Calculated properties

Within PET-MAD-S 1.6 (machine-learned potential), K2HgAs (P6_3/mmc, #194) (biaxial ε∥ = -1%, (10-10) plane) is found to have a cell volume per atom of 31.2 Å³ per atom.
ordered Hf0.5Ti0.5S2 (P-3m1, #164) (biaxial ε∥ = -1%, (0001) plane) was studied in HSE, where its calculated energy gap equals 0.78 eV.
Within MACE-MPA-0 (machine-learned potential), Pb6HgZnSe8 (P2/m) is found to have a polycrystalline shear modulus in the Voigt-Reuss-Hill approximation of 14.57 GPa and an E_Hill of 36.68 GPa.
Within r2SCAN+D3(BJ), MgSc2GeO6 (P2_1/c, #14) (at p = 10 GPa) is found to have an average electron effective mass of 1.90 mₑ.
Within MEAM (force field), A15 V3Pt (Pm-3n, #223) (+2% uniaxial deformation along [001]) is found to have a strain energy Es of 3.474 meV per atom and a uniaxial stress (+ tensile, − compressive) of 3.935 GPa.
Within MACE-MPA-0 (machine-learned potential), In4P2BiSb (R3m) (remark: without LO-TO splitting) is found to have a highest Γ-point phonon frequency of 278 1/cm.
K2SnF6 (P-3m1, #164) was studied in rSCAN, where its cell volume per atom equals 15.0 Å³ per atom.
Cd2BiAsSe6 (P31m) was studied in DFT-LDA, where its DOS within ~0.2 eV of EF equals 0.687 states/eV per atom.